Calculated properties

compound	space group	theory	states at the Fermi level [per eV per atom]
BaLa5Zn6 intermetallic	Cmmm	r²SCAN	0.88
Ti4ZnGeN2	P-6m2	r²SCAN	0.50
NiGe4	P4/mmm	r²SCAN+rVV10	0.36
barium copper antimonide (BaCu2Sb2)	I4/mmm	r²SCAN	0.35
Y2Rh3Cu intermetallic	R-3m	r²SCAN	0.76
copper zinc aluminum selenide (Cu2ZnAlSe4)	I-42m	r²SCAN	0.66
TiO (titanium monoxide)	P1	r²SCAN+U	0.039
yttrium platinum germanide (Y2Pt6Ge)	P-3m1	r²SCAN	0.34
Zn3Ga intermetallic	Pm-3m	r²SCAN	0.28
YRh2Ga2 intermetallic	I4/mmm	r²SCAN	0.43
La3Cu2Sn4 intermetallic	C2/m	r²SCAN	0.47
YNiSn	Pnma	r²SCAN	0.52
CrV2Te3Se	Cm	r²SCAN	0.24
Ti2CuZn intermetallic	P4/mmm	r²SCAN	0.67
NbRu3 intermetallic	I4/mmm	r²SCAN	0.95
Y4FeAg intermetallic	C2/c	r²SCAN	0.93
terbium iron germanide (TbFe6Ge6)	Cmcm	r²SCAN	0.35
SrCaMg6	Amm2	r²SCAN	0.59
Sr3Ir	Cmcm	r²SCAN+rVV10	0.58
TiTaNbMo intermetallic	Imm2	r²SCAN	1.03
Ca2Pt7GaSi3	I-4m2	r²SCAN	0.23
iron rhodium oxide (Fe3RhO)	Pm-3m	r²SCAN	0.82
Yb2IrIn8 intermetallic	P4/mmm	r²SCAN	0.37
Ba2Pt2GaSn3 intermetallic	Cm	r²SCAN	0.38